Relaxed structures from a DFT study of NO on Se's site in free-standing monolayer InSe

They can include metastable forms and reference structures, such as a clean host or a free molecule. Learned potentials proposed many of the starting structures, and made any amorphous part.

A slab (In72NOSe71, charge +2, net moment 1 μB), relaxed in r2SCAN+rVV10:
145
Lattice="24.0428 0 0 -12.0214 20.8217 0 0 0 21" pbc="T T F"
Se 19.707 2.244 7.349
Se 0.084 2.388 7.284
Se -2.072 6.049 7.518
Se 2.081 5.969 7.506
Se -0.007 9.38 7.718
Se 6.047 5.805 7.798
Se 17.949 5.831 7.761
Se 4.058 9.343 7.823
Se -4.073 9.37 7.799
Se 5.97 19.652 7.835
Se 4.046 2.217 7.91
Se 8.03 2.284 7.897
Se 11.989 2.312 7.899
Se 15.95 2.315 7.87
Se 10.018 5.797 7.904
Se 13.981 5.81 7.872
Se 8.045 9.31 7.905
Se 12.017 9.312 7.942
Se 15.984 9.325 7.907
Se -2.042 12.807 7.89
Se 2.015 12.798 7.862
Se 6.07 12.818 7.936
Se -0.033 16.229 7.935
Se 4.028 16.23 7.925
Se 1.958 19.662 7.889
In 21.846 3.544 7.99
Se -6.08 12.837 8.001
Se 10.057 12.825 8.019
Se -4.086 16.255 8.038
Se 8.121 16.333 8.012
Se -2.057 19.657 7.951
Se 14.004 12.83 8.064
Se -8.137 16.366 8.206
Se 12.087 16.372 8.157
Se -6.153 19.663 8.236
Se 10.183 19.963 8.36
In 1.957 3.662 8.683
In 0.044 7.013 8.849
In 18.019 3.496 8.994
In 4.023 6.997 9.014
In 19.956 7.02 8.978
In 19.89 0.187 9.054
In 6.058 3.526 9.098
In 8.019 6.98 9.147
In 15.983 6.979 9.125
In -2.018 10.451 9.073
In 2.007 10.46 9.071
In 3.977 20.813 9.134
In 12.004 0.008 9.187
In 10.019 3.489 9.186
In 13.982 3.501 9.16
In 12.011 6.976 9.185
In 6.039 10.477 9.167
In 10.024 10.463 9.229
In 14.006 10.454 9.245
In 17.995 10.465 9.18
In 0 13.899 9.174
In 4.015 13.914 9.187
In 2.001 17.364 9.19
In 6.018 17.4 9.211
In 8.039 0.034 9.264
In -4.015 13.904 9.255
In 8.038 13.984 9.264
In -2.013 17.361 9.26
In -8.044 13.95 9.363
In 12.01 13.972 9.357
In 10.045 17.485 9.406
In 4.004 0.156 9.495
In -0.554 1.185 9.512
In -6.026 17.312 9.456
In 13.96 17.266 9.732
Se -10.498 20.049 9.697
O 21.94 2.653 9.871
In 1.762 3.282 11.432
N 0.035 1.883 11.577
In 0.05 6.87 11.625
In 20.052 6.834 11.748
In 19.95 0.037 11.841
In 18.14 3.442 11.799
In 3.947 6.831 11.804
In 22.234 3.056 11.882
In 6.028 3.494 11.879
In 14.041 3.477 11.941
In 7.996 6.936 11.937
In 16.031 6.918 11.912
In -1.979 10.342 11.855
In 1.997 10.366 11.856
In 4.036 20.793 11.922
In 8.127 0.003 12.046
In 10.022 3.473 11.977
In 12.022 6.937 11.974
In 18.069 10.332 11.964
In 5.99 10.374 11.95
In 10.007 10.396 12.015
In 14.031 10.382 12.031
In -3.958 13.812 12.041
In 0.023 13.838 11.96
In 4.004 13.854 11.971
In -1.96 17.323 12.046
In 2.026 17.338 11.977
In 6.021 17.34 11.998
In 0.045 20.818 11.976
In 8.002 13.883 12.055
In -7.971 13.816 12.155
In 12.014 13.866 12.155
In -5.948 17.212 12.232
In 10.058 17.276 12.165
In -11.672 20.744 12.321
In -7.876 20.717 12.388
In 14.078 17.166 12.499
Se -1.892 5.509 12.781
Se 3.794 2.396 12.945
Se 1.895 5.511 12.911
Se 16.127 2.328 13.113
Se 18.09 5.732 13.096
Se -3.93 9.092 13.122
Se 0.011 9.082 13.051
Se 3.953 9.127 13.118
Se 10.088 19.779 13.093
Se 12.039 2.318 13.237
Se 20.125 2.288 13.195
Se 5.944 5.768 13.167
Se 9.994 5.786 13.232
Se 14.046 5.777 13.227
Se 7.982 9.221 13.246
Se 16.062 9.196 13.245
Se -1.944 12.601 13.228
Se 2.009 12.635 13.21
Se 2.05 19.665 13.243
Se 6.05 19.673 13.242
Se 7.964 2.34 13.252
Se 12.013 9.23 13.284
Se -5.936 12.608 13.317
Se 5.983 12.675 13.261
Se 9.981 12.687 13.34
Se 0.051 16.143 13.267
Se 4.018 16.17 13.255
Se -1.923 19.653 13.315
Se 14.033 12.67 13.373
Se -3.888 16.097 13.394
Se 7.984 16.199 13.362
Se -5.817 19.596 13.433
Se -7.881 16.052 13.616
Se 11.952 16.114 13.603
Se -9.851 19.584 13.716

A slab (In72NOSe71, net moment 1 μB), relaxed in r2SCAN+rVV10:
145
Lattice="24.0428 0 0 -12.0214 20.8217 0 0 0 21" pbc="T T F"
Se 0.038 2.301 7.387
Se 4.034 2.312 7.506
Se 2.011 5.807 7.515
Se -10.001 19.648 7.507
Se -5.997 19.659 7.544
Se 10.002 19.652 7.508
Se 8.024 2.319 7.576
Se 12.031 2.319 7.592
Se 16.042 2.318 7.59
Se 20.036 2.304 7.554
Se -1.993 5.792 7.561
Se 6.019 5.789 7.572
Se 10.026 5.786 7.593
Se 14.033 5.784 7.6
Se 18.039 5.782 7.586
Se -4.002 9.243 7.593
Se 16.035 9.25 7.6
Se 0.002 9.263 7.564
Se 4.013 9.256 7.583
Se 8.021 9.255 7.59
Se 12.028 9.252 7.6
Se -6.009 12.717 7.593
Se -2.003 12.724 7.58
Se 2.005 12.726 7.577
Se 6.015 12.723 7.585
Se 10.022 12.72 7.588
Se 14.03 12.719 7.591
Se -8.013 16.188 7.574
Se -4.004 16.191 7.573
Se 0.001 16.194 7.579
Se 4.005 16.191 7.574
Se 8.017 16.191 7.576
Se 12.024 16.188 7.565
Se -1.998 19.666 7.574
Se 2.003 19.667 7.577
Se 6.001 19.659 7.554
In 0.006 0.016 8.73
In -1.924 3.426 8.712
In 2.002 3.462 8.742
In 4.01 0.003 8.794
In 8.012 -0.001 8.84
In 6.004 3.468 8.835
In 0.024 6.945 8.828
In 4.003 6.932 8.841
In 2.004 10.412 8.85
In -10.019 17.362 8.832
In -6.009 17.356 8.838
In 6.009 17.351 8.842
In 10.025 17.364 8.83
In 4.011 20.817 8.848
In 8.018 20.801 8.817
In 12.022 -0.001 8.857
In 10.021 3.47 8.865
In 14.036 3.468 8.871
In 18.052 3.47 8.859
In -3.996 6.927 8.863
In 8.016 6.939 8.862
In 12.027 6.939 8.875
In 16.039 6.936 8.873
In -6.002 10.406 8.873
In -1.996 10.411 8.854
In 6.014 10.41 8.863
In 10.022 10.411 8.869
In 14.031 10.41 8.873
In -8.011 13.883 8.864
In -4.004 13.883 8.858
In 0.001 13.881 8.854
In 4.008 13.88 8.854
In 8.018 13.882 8.859
In 12.025 13.884 8.857
In -2.004 17.353 8.85
In 2.005 17.352 8.852
In -0.069 0.169 11.523
In -1.881 3.389 11.517
In 1.841 3.441 11.537
In 3.975 0.02 11.578
In 7.993 0.004 11.624
In 12.016 0.001 11.641
In 5.947 3.467 11.621
In 18.097 3.463 11.644
In -3.966 6.889 11.648
In 0.012 6.939 11.614
In 3.976 6.899 11.628
In 8.006 6.935 11.647
In -1.997 10.408 11.638
In 2.001 10.405 11.635
In 6.006 10.402 11.648
In -8.02 13.902 11.649
In -4.009 13.888 11.642
In -0.001 13.881 11.64
In 4.008 13.881 11.639
In 8.021 13.893 11.644
In 12.024 13.896 11.642
In -10.05 17.419 11.617
In -6.023 17.369 11.623
In -2.011 17.357 11.636
In 2.004 17.354 11.637
In 6.013 17.357 11.627
In 10.04 17.403 11.618
In 4.013 20.819 11.632
In 8.019 20.811 11.603
In 10.003 3.469 11.651
In 14.045 3.467 11.657
In 12.026 6.936 11.66
In 16.048 6.931 11.659
In -5.996 10.398 11.658
In 10.019 10.413 11.655
In 14.032 10.413 11.659
N 0.036 2.298 12.337
Se 3.885 2.333 12.836
Se -10.106 19.774 12.827
Se 7.969 2.319 12.895
Se 12.023 2.314 12.917
Se 16.076 2.311 12.907
Se 20.157 2.308 12.863
Se -1.94 5.671 12.863
Se 1.966 5.716 12.886
Se 5.992 5.773 12.906
Se 10.012 5.782 12.926
Se 14.037 5.78 12.931
Se 18.059 5.768 12.929
Se -3.982 9.217 12.912
Se 0.001 9.238 12.91
Se 3.995 9.224 12.9
Se 16.038 9.249 12.931
Se 8.012 9.25 12.924
Se 12.025 9.255 12.93
Se -6.012 12.728 12.916
Se -2.005 12.723 12.915
Se 2.004 12.72 12.912
Se 6.014 12.727 12.913
Se 10.022 12.734 12.92
Se 14.024 12.735 12.923
Se -8.044 16.24 12.892
Se -4.022 16.208 12.907
Se -0.004 16.199 12.909
Se 4.013 16.199 12.908
Se 8.036 16.227 12.892
Se 12.021 16.222 12.901
Se -6.053 19.689 12.884
Se -2.021 19.674 12.907
Se 2.006 19.67 12.911
Se 6.024 19.671 12.902
Se 10.055 19.735 12.876
O -0.113 2.379 13.613

A slab (In72NOSe71, net moment 1 μB), relaxed in r2SCAN+rVV10:
145
Lattice="24.0428 0 0 -12.0214 20.8217 0 0 0 21" pbc="T T F"
Se 19.898 2.219 7.613
Se -1.99 5.954 7.607
Se 0.038 2.293 7.733
Se 3.998 2.325 7.901
Se 8.006 2.322 7.919
Se 12.019 2.32 7.925
Se 16.027 2.319 7.922
Se 2 5.813 7.879
Se 6.015 5.792 7.906
Se 10.025 5.786 7.932
Se 14.037 5.784 7.92
Se 18.069 5.765 7.944
Se 16.036 9.246 7.92
Se -4.012 9.254 7.922
Se 0.005 9.278 7.906
Se 4.015 9.261 7.906
Se 8.021 9.256 7.928
Se 12.028 9.252 7.933
Se -6.016 12.726 7.925
Se -2.009 12.741 7.9
Se 2.003 12.735 7.905
Se 6.014 12.724 7.926
Se 10.021 12.72 7.928
Se 14.028 12.72 7.932
Se -8.024 16.2 7.919
Se -4.015 16.2 7.914
Se -0.006 16.2 7.915
Se 3.999 16.192 7.905
Se 8.014 16.186 7.907
Se 12.017 16.189 7.906
Se -10.031 19.67 7.903
Se -6.012 19.667 7.885
Se -2.011 19.671 7.914
Se 1.988 19.663 7.901
Se 5.993 19.651 7.906
Se 9.992 19.654 7.878
In 21.944 3.529 8.565
In 20.02 0.049 9.124
In 24.004 0.031 9.112
In 1.96 3.49 9.111
In -0.053 6.931 9.123
In 4.01 0 9.159
In 8.003 0.002 9.182
In 12.018 0.002 9.19
In 16.012 0 9.175
In 18.111 3.419 9.164
In 6.001 3.482 9.183
In 10.015 3.469 9.201
In 14.033 3.471 9.199
In -3.919 6.899 9.164
In 4.008 6.949 9.175
In 8.016 6.94 9.198
In 12.037 6.935 9.204
In 16.051 6.93 9.193
In -6.006 10.406 9.199
In -2.011 10.428 9.175
In 2.01 10.422 9.178
In 6.013 10.41 9.199
In 10.025 10.408 9.206
In 14.039 10.402 9.204
In -8.013 13.887 9.202
In -4.009 13.885 9.19
In -0.005 13.884 9.185
In 4.003 13.885 9.189
In 8.017 13.881 9.199
In 12.024 13.881 9.199
In 6.005 17.343 9.179
In 10.013 17.349 9.176
In -6.017 17.363 9.182
In -2.01 17.357 9.188
In 2.001 17.356 9.185
In 14.011 17.356 9.184
O 21.428 3.841 10.466
In 4.001 0.005 11.938
In 20.036 0.053 11.923
In -0.029 0.229 11.916
In 1.793 3.382 11.915
In 18.174 3.417 11.946
In -3.887 6.844 11.946
In -0.048 6.915 11.922
In 7.996 0.004 11.968
In 12.021 0.003 11.975
In 16.026 0.005 11.957
In 5.95 3.478 11.966
In 10.004 3.467 11.987
In 14.053 3.468 11.982
In 3.983 6.905 11.958
In 8.008 6.935 11.984
In 12.039 6.932 11.991
In 16.062 6.923 11.974
In -5.993 10.39 11.982
In -2.008 10.414 11.957
In 2.009 10.411 11.958
In 6.004 10.399 11.984
In 10.023 10.409 11.991
In 14.042 10.402 11.991
In -8.016 13.897 11.987
In -4.008 13.882 11.975
In -0.004 13.879 11.971
In 4.004 13.884 11.974
In 8.022 13.894 11.985
In 12.025 13.891 11.985
In 6.014 17.349 11.958
In -6.022 17.367 11.968
In -2.011 17.357 11.973
In 2.005 17.358 11.971
In 10.039 17.393 11.959
In 13.99 17.401 11.966
In -1.883 3.404 12.283
N -0.021 2.327 12.388
Se 3.881 2.329 13.174
Se 7.965 2.32 13.238
Se 12.026 2.317 13.248
Se 16.089 2.32 13.213
Se 1.944 5.708 13.166
Se 18.098 5.748 13.186
Se -3.981 9.2 13.212
Se 0.004 9.232 13.198
Se 3.99 9.221 13.239
Se -6.01 12.721 13.248
Se -2.005 12.722 13.249
Se 2.002 12.72 13.245
Se 6.011 12.726 13.247
Se -8.043 16.236 13.238
Se -4.021 16.203 13.244
Se -0.003 16.198 13.241
Se 4.012 16.2 13.245
Se 8.036 16.228 13.238
Se -6.037 19.682 13.247
Se -2.017 19.675 13.244
Se 2.006 19.67 13.249
Se 6.033 19.675 13.2
Se -10.093 19.769 13.173
Se 10.055 19.756 13.169
Se 5.989 5.78 13.252
Se 10.018 5.783 13.257
Se 14.052 5.78 13.26
Se 8.012 9.25 13.259
Se 16.046 9.235 13.261
Se 12.03 9.251 13.262
Se 10.022 12.73 13.26
Se 14.027 12.727 13.257
Se 12.015 16.217 13.253
Se 20.07 2.243 13.388
Se -1.924 5.793 13.393

A slab (In72NOSe71, net moment 1 μB), relaxed in r2SCAN+rVV10:
145
Lattice="24.0428 0 0 -12.0214 20.8217 0 0 0 21" pbc="T T F"
Se 19.893 2.219 7.614
Se -1.995 5.955 7.607
Se 0.035 2.293 7.733
Se 3.995 2.324 7.897
Se 8.002 2.322 7.918
Se 12.015 2.32 7.925
Se 16.024 2.32 7.923
Se 1.997 5.814 7.875
Se 6.011 5.792 7.905
Se 10.021 5.786 7.931
Se 14.033 5.784 7.92
Se 18.065 5.764 7.946
Se 16.032 9.246 7.92
Se -4.016 9.254 7.922
Se 0.001 9.278 7.906
Se 4.012 9.261 7.905
Se 8.017 9.255 7.927
Se 12.024 9.252 7.933
Se -6.021 12.726 7.925
Se -2.013 12.741 7.899
Se 1.999 12.735 7.904
Se 6.01 12.724 7.925
Se 10.017 12.72 7.927
Se 14.024 12.719 7.931
Se -8.028 16.2 7.918
Se -4.019 16.2 7.913
Se -0.01 16.2 7.914
Se 3.995 16.192 7.904
Se 8.01 16.186 7.906
Se 12.013 16.188 7.906
Se -10.036 19.67 7.903
Se -6.016 19.667 7.885
Se -2.015 19.671 7.912
Se 1.984 19.663 7.9
Se 5.989 19.651 7.907
Se 9.989 19.655 7.88
In 21.94 3.529 8.564
In 20.015 0.049 9.125
In 24 0.032 9.113
In 1.958 3.491 9.108
In -0.055 6.93 9.122
In 4.006 0.001 9.157
In 7.999 0.002 9.181
In 12.014 0.001 9.189
In 16.008 0 9.175
In 18.108 3.419 9.165
In 5.996 3.481 9.182
In 10.011 3.469 9.201
In 14.028 3.471 9.199
In -3.923 6.899 9.164
In 4.003 6.949 9.174
In 8.012 6.94 9.197
In 12.033 6.935 9.204
In 16.047 6.929 9.193
In -2.015 10.427 9.174
In 2.006 10.423 9.177
In 6.009 10.41 9.197
In 10.021 10.408 9.206
In 14.034 10.402 9.204
In 18.033 10.406 9.199
In -8.018 13.887 9.201
In -4.013 13.885 9.189
In -0.009 13.883 9.183
In 3.998 13.885 9.188
In 8.013 13.882 9.198
In 12.02 13.881 9.198
In 6.001 17.342 9.178
In 10.009 17.348 9.175
In -6.021 17.362 9.182
In -2.014 17.357 9.187
In 1.996 17.356 9.184
In 14.007 17.356 9.183
O 21.425 3.844 10.465
In 3.997 0.006 11.936
In 20.032 0.053 11.923
In -0.032 0.23 11.917
In 1.79 3.382 11.912
In 18.17 3.417 11.947
In -3.891 6.846 11.947
In -0.051 6.914 11.921
In 7.992 0.004 11.967
In 12.017 0.002 11.974
In 16.021 0.004 11.957
In 5.944 3.477 11.965
In 9.999 3.466 11.987
In 14.048 3.468 11.982
In 3.977 6.904 11.957
In 8.004 6.934 11.983
In 12.034 6.932 11.99
In 16.057 6.923 11.975
In -5.998 10.39 11.982
In -2.012 10.413 11.956
In 2.005 10.412 11.957
In 6 10.399 11.983
In 10.018 10.409 11.99
In 14.038 10.402 11.99
In -8.021 13.897 11.987
In -4.012 13.882 11.974
In -0.008 13.879 11.97
In 4 13.884 11.973
In 8.018 13.894 11.984
In 12.02 13.891 11.984
In 6.01 17.349 11.958
In -6.027 17.366 11.967
In -2.016 17.357 11.972
In 2 17.358 11.97
In 10.034 17.392 11.958
In 13.985 17.401 11.965
In -1.888 3.406 12.283
N -0.025 2.329 12.386
Se 3.875 2.329 13.174
Se 7.96 2.32 13.237
Se 12.021 2.316 13.247
Se 16.085 2.32 13.213
Se 1.94 5.707 13.166
Se 18.094 5.747 13.187
Se 5.984 5.78 13.25
Se -3.985 9.201 13.212
Se 0 9.231 13.197
Se 3.986 9.221 13.237
Se -6.014 12.721 13.247
Se -2.009 12.722 13.248
Se 1.998 12.72 13.244
Se 6.006 12.725 13.245
Se -8.048 16.236 13.238
Se -4.026 16.203 13.243
Se -0.007 16.198 13.24
Se 4.007 16.2 13.245
Se 8.031 16.227 13.238
Se -6.041 19.682 13.245
Se -2.021 19.675 13.243
Se 2.002 19.669 13.248
Se 6.029 19.674 13.2
Se -10.097 19.769 13.172
Se 10.052 19.755 13.167
Se 10.013 5.782 13.257
Se 14.047 5.78 13.26
Se 8.008 9.249 13.258
Se 16.042 9.235 13.261
Se 12.025 9.251 13.261
Se 10.017 12.73 13.259
Se 14.023 12.727 13.257
Se 12.011 16.217 13.252
Se 20.067 2.243 13.389
Se -1.927 5.794 13.393

A slab (In72NOSe71, charge +1), relaxed in r2SCAN+rVV10:
145
Lattice="24.0428 0 0 -12.0214 20.8217 0 0 0 21" pbc="T T F"
Se 0.144 2.333 7.412
Se 19.718 2.235 7.465
Se 2.086 5.914 7.648
Se -2.061 5.962 7.663
Se 17.944 5.826 7.837
Se -0.008 9.349 7.794
Se 4.109 2.261 7.853
Se 6.053 5.807 7.911
Se -4.066 9.345 7.867
Se 4.046 9.328 7.91
Se -2.039 12.788 7.945
Se 2.008 12.784 7.94
Se 8.027 2.307 7.996
Se 11.991 2.324 7.976
Se 15.954 2.318 7.966
Se 10.017 5.804 7.985
Se 13.978 5.812 7.954
Se 8.035 9.308 7.988
Se 12.008 9.311 8.015
Se 15.98 9.32 7.972
Se -6.081 12.822 8.028
Se 6.051 12.806 8.016
Se -0.026 16.223 7.989
Se 4.018 16.231 8.013
Se -6.072 19.665 8.037
Se -2.042 19.673 8.01
Se 1.959 19.668 7.97
Se 5.975 19.664 7.952
In 21.918 3.436 8.118
Se 10.036 12.816 8.081
Se 13.991 12.824 8.09
Se -4.07 16.242 8.055
Se 8.084 16.322 8.097
Se 12.026 16.341 8.157
Se -8.129 16.356 8.174
Se 10.15 19.937 8.458
In 2.043 3.576 8.813
Se -10.365 20.012 8.822
In 0.053 6.988 8.947
In 18.025 3.499 9.082
In 4.027 6.985 9.119
In 19.958 6.998 9.054
In -2.016 10.439 9.139
In 19.909 0.196 9.186
In 6.014 3.501 9.2
In 13.976 3.504 9.245
In 8.018 6.979 9.24
In 15.981 6.981 9.2
In 1.995 10.444 9.152
In -6.045 10.468 9.23
In 6.025 10.466 9.249
In -0.013 13.898 9.234
In 3.969 20.814 9.228
In 7.978 0.003 9.288
In 11.994 0.015 9.26
In 10.011 3.491 9.269
In 12.003 6.98 9.265
In 10.014 10.466 9.302
In 14.002 10.469 9.299
In -4.026 13.909 9.283
In 4.001 13.909 9.266
In 8.024 13.971 9.335
In -2.022 17.366 9.292
In 1.984 17.367 9.266
In 6.001 17.403 9.306
In 4.046 0.087 9.366
In -8.053 13.982 9.362
In 12.008 13.987 9.388
In -6.034 17.402 9.389
In 10.037 17.468 9.457
In -0.386 1.012 9.636
In 13.946 17.481 9.551
O 22.003 2.454 9.948
In 1.882 3.209 11.582
N 0.081 1.844 11.714
In 0.062 6.869 11.715
In 20.042 6.839 11.821
In 22.259 3.021 11.908
In 18.138 3.452 11.889
In 3.949 6.832 11.906
In -1.989 10.351 11.922
In 1.981 10.362 11.938
In 12.027 0.006 12.045
In 19.896 0.044 11.969
In 5.948 3.47 11.989
In 14.027 3.482 12.025
In 7.993 6.938 12.025
In 16.025 6.928 11.986
In 5.978 10.374 12.033
In 18.061 10.356 12.015
In -0.003 13.849 12.02
In 3.984 13.855 12.049
In 3.996 20.796 12.014
In 4.181 0.005 12.132
In 10.002 3.475 12.055
In 12.013 6.945 12.052
In 10.001 10.41 12.087
In 14.026 10.407 12.083
In -3.989 13.845 12.066
In -7.987 13.861 12.149
In 7.989 13.882 12.124
In -1.993 17.338 12.077
In 1.994 17.344 12.053
In 5.996 17.343 12.091
In -3.991 20.805 12.08
In 12.014 13.885 12.182
In -5.986 17.345 12.178
In 10.044 17.27 12.22
In 14.032 17.23 12.306
In 0.161 0.03 12.744
Se -1.898 5.477 12.808
Se 1.895 5.51 12.994
Se -0.01 9.09 13.137
Se 16.12 2.337 13.197
Se 3.818 2.378 13.201
Se 18.082 5.744 13.181
Se -3.945 9.104 13.185
Se 3.941 9.141 13.21
Se 7.951 2.33 13.297
Se 12.029 2.324 13.318
Se 20.142 2.313 13.275
Se 5.952 5.776 13.255
Se 9.995 5.792 13.318
Se 14.042 5.789 13.304
Se 7.98 9.236 13.326
Se 12.015 9.249 13.348
Se 16.056 9.217 13.3
Se -5.967 12.644 13.345
Se -1.982 12.624 13.275
Se 1.981 12.642 13.278
Se 5.969 12.681 13.337
Se 0.008 16.152 13.325
Se 3.985 16.17 13.336
Se -1.978 19.664 13.344
Se 2.007 19.668 13.324
Se 9.949 19.731 13.315
Se 9.988 12.709 13.398
Se 14.036 12.701 13.403
Se -3.965 16.146 13.376
Se 7.971 16.196 13.435
Se 5.993 19.67 13.355
Se -7.943 16.143 13.511
Se -5.924 19.654 13.484
Se 11.997 16.155 13.588
Se -9.813 19.627 13.558

A slab (In72NOSe71, charge +1), relaxed in r2SCAN+rVV10:
145
Lattice="24.0428 0 0 -12.0214 20.8217 0 0 0 21" pbc="T T F"
Se -0.013 2.298 7.83
Se 4.032 2.288 7.825
Se 8.019 2.306 7.834
Se 12.014 2.311 7.837
Se 16.008 2.316 7.831
Se 19.992 2.321 7.812
Se -2.026 5.828 7.8
Se 1.993 5.801 7.825
Se 5.998 5.781 7.848
Se 10.001 5.784 7.846
Se 14.003 5.79 7.835
Se 18.008 5.801 7.833
Se -4.014 9.271 7.831
Se 0.001 9.268 7.837
Se 12.004 9.258 7.845
Se 16.013 9.266 7.831
Se -6.003 12.726 7.828
Se -1.992 12.726 7.84
Se 2.016 12.726 7.848
Se 14.018 12.727 7.84
Se -7.994 16.18 7.829
Se -3.986 16.185 7.837
Se 0.019 16.192 7.843
Se 12.019 16.191 7.847
Se -9.974 19.629 7.811
Se -5.976 19.644 7.821
Se -1.982 19.658 7.837
Se 2.017 19.664 7.844
Se 6.017 19.669 7.849
Se 10.01 19.655 7.844
Se 4.006 9.248 7.858
Se 8.003 9.253 7.856
Se 6.015 12.722 7.866
Se 10.009 12.725 7.856
Se 4.022 16.197 7.851
Se 8.021 16.195 7.857
In 2.022 3.473 9.02
In 22.002 3.5 8.994
In -11.991 20.774 9.034
In 12.035 0 9.118
In 16.029 0.007 9.121
In 20.029 0.013 9.109
In 6.031 3.468 9.111
In 10.017 3.47 9.117
In 14.006 3.479 9.112
In 17.986 3.492 9.104
In 4.006 6.941 9.13
In 8.006 6.942 9.128
In 12.003 6.946 9.12
In -0.017 6.961 9.093
In 15.996 6.959 9.108
In 20.001 6.969 9.101
In -2.008 10.42 9.115
In 2.006 10.42 9.125
In 6.008 10.41 9.14
In 10.007 10.41 9.131
In 14.008 10.414 9.116
In 18.016 10.42 9.106
In -4 13.874 9.114
In 0.011 13.882 9.122
In 4.012 13.886 9.133
In 8.015 13.882 9.141
In 12.017 13.873 9.125
In 16.034 13.866 9.108
In -5.989 17.333 9.108
In -1.984 17.345 9.117
In 10.021 17.335 9.136
In 14.045 17.312 9.106
In 2.016 17.352 9.124
In 6.017 17.353 9.131
In -7.973 20.787 9.09
In -3.982 20.813 9.108
In 2.081 3.415 11.82
In 21.686 3.737 11.765
In -11.825 20.64 11.834
In 12.045 0 11.904
In 16.046 0.009 11.907
In 20.069 0.06 11.887
In 6.032 3.459 11.895
In 10.013 3.47 11.903
In 13.992 3.481 11.898
In 17.938 3.504 11.893
In 3.976 6.903 11.919
In 7.994 6.937 11.915
In 11.995 6.947 11.906
In -0.031 6.951 11.875
In 15.981 6.967 11.893
In 19.965 7.016 11.893
In -2.003 10.417 11.9
In 2.005 10.414 11.909
In 5.998 10.4 11.927
In 10.001 10.411 11.917
In 14.003 10.417 11.902
In 18.007 10.429 11.892
In -3.994 13.869 11.9
In 0.015 13.881 11.907
In 4.016 13.889 11.919
In 8.019 13.894 11.928
In 12.015 13.876 11.911
In 16.039 13.855 11.894
In -9.97 17.272 11.891
In -5.976 17.322 11.894
In -1.977 17.343 11.902
In 2.023 17.353 11.91
In 6.031 17.369 11.915
In 10.043 17.375 11.924
In -7.932 20.762 11.875
In -3.965 20.809 11.893
N 0.418 1.992 12.387
O -0.723 2.432 12.622
Se 4.011 2.262 13.147
Se 1.923 5.677 13.137
Se 10.112 19.766 13.129
Se 8.014 2.297 13.179
Se 12.01 2.312 13.183
Se 15.991 2.323 13.188
Se 19.976 2.377 13.173
Se 5.985 5.758 13.187
Se 9.998 5.778 13.184
Se 14.001 5.791 13.178
Se 17.993 5.814 13.167
Se -2.056 5.865 13.2
Se -0.001 9.239 13.174
Se 3.983 9.217 13.189
Se 8.002 9.245 13.198
Se -4.027 9.292 13.183
Se 12.008 9.256 13.187
Se 16.012 9.27 13.177
Se -6.002 12.723 13.182
Se -1.99 12.72 13.181
Se 2.013 12.72 13.19
Se 6.013 12.722 13.194
Se 10.017 12.726 13.197
Se 14.025 12.729 13.179
Se -7.973 16.16 13.181
Se -3.979 16.18 13.177
Se 0.023 16.192 13.185
Se 4.031 16.208 13.191
Se 8.04 16.226 13.197
Se 12.04 16.199 13.186
Se -9.897 19.58 13.198
Se -5.956 19.637 13.178
Se -1.974 19.657 13.179
Se 2.03 19.669 13.183
Se 6.063 19.702 13.17
